First-principles data

| Compound | Space group | Method | Remark | Result |
|---|---|---|---|---|
| NaO4SiYb | Pnma, #62 | r2SCAN meta-GGA | - | effective density of states for holes at T = 300 K 1e+20 per cm³; valence-band separation E_v1 − E_v2 within the VBM spin channel 0.00 eV; energy separation between the spin-up and spin-down valence-band maxima 0.33 eV |
| C14H21NO3 | P2_1, #4 | r²SCAN+rVV10 | - | Bader partial charge averaged over C sites 0.21 e; Bader partial charge averaged over H sites 0.10 e; Bader partial charge averaged over O sites -1.25 e; Bader partial charge averaged over N sites -1.21 e |
| CaS8Zr4 | R-3m, #166 | r2SCAN meta-GGA | - | 4d-projected electron count per Zr site in the occupied bands 2.7; 3p-projected electron count per S site in the occupied bands 4.7; centroid of the occupied S 3p PDOS (E_F = 0) -3.99 eV |
| In2Se4Sn | P-42m, #111 | r²SCAN+rVV10 | elastically unstable | mass per unit volume 4.86 g/cm³ |